reaction Hf(N(CH3)2)3(Cp)* → Hf(N(CH3)2)2(Cp)* + N(CH3)2* on Si-terminated HfSi(210) (axes b < c < a) / r2SCAN+rVV10//rev-vdW-DF2 (remark: the same calculation in rev-vdW-DF2 missed its lab check; DFT didn't follow the whole path) / forward barrier E_a,fwd, referenced to the adsorbed reactant 0.35 eV / apparent activation energy relative to the gas-phase reactant -1.45 eV